| compound | symmetry | theory | result |
|---|---|---|---|
| Pb₂InI₅ | I4/mcm | r2SCAN+rVV10 | hole mass (in the ab plane) 0.78 m_e; hole mass (along c) 1.0 m_e |
| Li₅RuO₅ | C2/m | r²SCAN | nearest neighbours (Li–O) 1.93 Å; nearest neighbours (Ru–O) 1.94 Å |
| Sc₆InBi | P4/mmm | r²SCAN | resistivity times mean free path along worst axis 31.4 ×10⁻¹⁶ Ω m²; spin polarisation of current 2 % |
| Sr2LaMn2O7 | I4/mmm | r2SCAN+U | mean Bader charge (Sr) 1.59 e; mean Bader charge (La) 2.17 e; mean Bader charge (Mn) 1.89 e; mean Bader charge (O) -1.31 e |